At the DFT-r2SCAN level, AlBaSiF (P4/nmm) shows an average volume per atom of 22 Å^3/atom.